Q: What does PBEsol give for Zr₂Ti₂Ru₃N₇ (R3m)?
A: The V/N is 10.1 Å^3/atom.

Q: What does r2SCAN give for NiAgBi4 (P4/mmm) (on the lattice of NiAgIn4)?
A: The avg. NN distance r_NN is 2.725 Å and the ⟨d_NN⟩ (Bi site, 9-fold coordination) is 2.966 Å.

Q: What does HSE06 give for TaNO (C2/m) (+0.8% biaxial strain in the (100) plane)?
A: The first-shell O bond distance (max.) is 1.985 Å and the strain component in the direction normal to (100) is -0.825 %.

Task: estimate the PBEsol result for Ba₃Al₂O₆ (I4/mmm).
Answer: orientationally averaged effective hole mass (harmonic average) 1.116 m₀

Q: What does PBEsol give for Pt₄Cu₃AgPb₈ (P3̄m1)?
A: The calculated energy band gap is 0.00 eV.

Q: What does r2SCAN give for ordered PbGe₀.₂₅Si₁.₇₅ (P3m1) (under 8 GPa)?
A: The calculated energy band gap is 0.00 eV.

Task: estimate the PET-OMat-S (machine-learned potential) result for MgNiZn₁₀ (Imm2).
Answer: ΔE_f -0.06 eV atom⁻¹

Q: What does LDA give for TaVS₄ (C2/m) (remark: doubtful: it includes the strain energy of another functional's geometry)?
A: The ΔE_f is -1.27 eV atom⁻¹.

Q: What does HSE06 give for Ga₃AlPBi₃ (Pmm2)?
A: The ΔE_f is -0.10 eV atom⁻¹.

Task: estimate the HSE06 result for Nb₃Mo₂WC₂N₄ (Cm).
Answer: ΔE_f -0.52 eV atom⁻¹

Q: What does LDA give for titanium dioxide(B) (C2/m) (shear strain of +4.5% between the [001] and [010] directions)?
A: The orientationally averaged effective hole mass (harmonic average) is 3.709 m₀.
In the lab, unstrained TiO2 (anatase, I41/amd) shows a hole mass of 0.8 m_e.

Q: What does r2SCAN give for PbZn₄S₃Se₂ (I4̄m2)?
A: The V/N is 23.3 Å^3/atom.